DD-r2SCANH run on zinc-blende MgSe [F-43m], -0.8% biaxial strain in the (001) plane finished: calculated lowest direct bandgap = 4.478 eV; vs lab value: unstrained MgSe (zinc blende, F-43m): band gap = 4.05 eV (300 K)
WC run on Nb2Pt [P4/nmm] finished: DOS within ~0.2 eV of E_F = 0.807 states/eV per atom
DFT (r2SCAN) run on Al4GaN5 [Imm2, No. 44], +1% uniaxial strain along [100] finished: lowest ω_opt(Γ) (< 0 if imaginary) = 166.3 cm⁻¹, directionally averaged lattice thermal conductivity κ_L at room temperature = 110.2 W m-1 K-1, average κ_L at room temperature (isotopically pure) = 113.9 W m-1 K-1
rVV10 run on Zr2HfSe3Te3 [P31m, No. 157] finished: B_0 = 31 GPa
hybrid DFT (HSE06) run on AuSr2O2I [R-3m, No. 166] finished: calculated lowest direct bandgap = 3.748 eV
DFT (LDA) run on Ba2PdCu [R3m] finished: DOS within ~0.2 eV of E_F = 0.898 states/eV per atom
DFT (LDA) run on Bi3SbSe2Te4 [R3m], +0.75% uniaxial strain along [1-100] finished: calculated lowest direct bandgap = 0.396 eV
MACE-MPA-0 (machine-learned potential) run on Ni2Ti [Cmcm, No. 63] finished: Hill-averaged shear modulus G_H = 55.63 GPa, Young's modulus (Voigt–Reuss–Hill average) = 149.2 GPa, largest normal-mode wavenumber at the simulation cell's Brillouin-zone center = 237.5 cm⁻¹, ν_H = 0.341, polycrystalline longitudinal sound velocity = 5.594 km s⁻¹, polycrystalline shear wave velocity = 2.748 km s⁻¹